Computed values

AgTaO3 (R3c, #161)
functional: HSE06+D3
theoretical min. direct gap: 3.54 eV